Simulation summary

| Crystal | Symmetry | System | Method | Remark | Highest-frequency Γ mode without LO–TO splitting [cm⁻¹] |
|---|---|---|---|---|---|
| AlNbW2 | P4_2/mmc | - | PET-OMAD-S (machine-learned potential) | without LO-TO splitting | 332 |
| D03 AlCu3 | - | - | AM05 | without LO-TO splitting | 302 |
| Cu3AlS4 | I-42m | +0.75% uniaxial strain along [001] | DFT-PBEsol | without LO-TO splitting | 424 |
| TaZrMo4 | F-43m | - | DFT-PBEsol | without LO-TO splitting | 355 |
| V2LuLaO8 | I-4m2 | -0.5% biaxial strain in the (001) plane | DFT-r2SCAN | without LO-TO splitting | 922 |
| LaY3 | P-6m2 | - | DFT-HSE06 | without LO-TO splitting | 145 |
| Hg3Cd3SeTe5 | Pmm2 | - | DFT-r2SCAN | without LO-TO splitting | 163 |
| AlPdTe4 | C2/m | -0.8% biaxial strain in the (001) plane | DFT-PBEsol | without LO-TO splitting | 283 |
| Pt4Cu | I4/m | -1.6% biaxial strain in the (001) plane | MEAM (force field) | without LO-TO splitting | 179 |
| PdK2O3 | C2/m | - | SevenNet-0 (machine-learned potential) | without LO-TO splitting | 454 |
| ordered PbS0.8Te0.2 | R-3m | +1% biaxial strain in the (11-20) plane | DFT-PBEsol | without LO-TO splitting | 224 |
| 1T-NbSe2 | - | at 2 GPa | BEEF-vdW | without LO-TO splitting | 303 |
| HfPt2Se6 | P-3m1 | at 8 GPa | rVV10 | without LO-TO splitting | 236 |
| SnGaV4C2 | P-6m2 | - | DFT-r2SCAN | without LO-TO splitting | 670 |
| BiLa2Sb | P4/mmm | - | PET-OMat-S (machine-learned potential) | without LO-TO splitting | 119 |
| Ru2MnSb | Fm-3m | - | DFT-PBEsol | without LO-TO splitting | 227 |